Computed values

Ba-Mg-Pd-Sn compound Ba₂MgPd₃Sn₄ (space group P4̄m2) | r2SCAN | mean Bader basin volume (Ba) 26.9 Å³ | mean Bader basin volume (Mg) 7.7 Å³ | mean Bader basin volume (Pd) 25.2 Å³ | mean Bader basin volume (Sn) 29.1 Å³
C₂₆H₂₆N₂S₄ (space group P1) | r2SCAN+rVV10 | volume 10 Å³/atom